Computed values

1. Cs2PdBi2 (Cmcm), (010) surface, 22.7 Å film: r²SCAN calculated min. direct gap 1.037 eV
2. tetragonal Fe2 Ir3 Zn1 (P4/mmm), (110) surface plane, slab thickness = 7.6 Å: DFT-LDA (remark: doubtful: it includes the strain energy of another functional's geometry) surface energy σ 3.50 J m-2